DFT results

At the DFT-HSE06 level, oxygen vacancy (V_O) close to the interface between amorphous ZrO2 and amorphous SiO2 (3.0 Å into the amorphous ZrO2 from interface 2, at a site bonded to 4 Zr) (remark: one site in one model; one charge is only metastable; the glass itself may hold the carrier; a lower structure may be missing; this method missed its lab check; includes rebonding) shows a vertical CTL (+1 → +2) referenced to the VBM of a-ZrO2 of 3.14 eV, a reorganization energy in the final charge state, q = +1 → +2 of 2.11 eV and a configuration coordinate displacement ΔQ for the +2/+1 transition of 11.8 amu^½ Å.